Calculated properties

Calculations on the reaction S-S + H2 → S-H + H-S of one molecule with one S-S bond in GeS2 with an amorphous structure (at one 2.06 Å bond picked for a low transition state, for a low product and as typical, with the attacked S bonded to 1 S and 1 Ge, and the leaving S to 1 S and 1 Ge at an angle of 101° to the bond, with the molecule beside it, before it reacts) with r2SCAN+rVV10 (remark: a learned potential made the glass) yield a distance from the attacked S to the leaving S of 2.06 Å, a distance from the attacked S to the molecule's attacking H of 3.24 Å, a distance from the molecule's attacking H to the transferred H of 0.75 Å and a distance from the leaving S to the transferred H of 3.45 Å.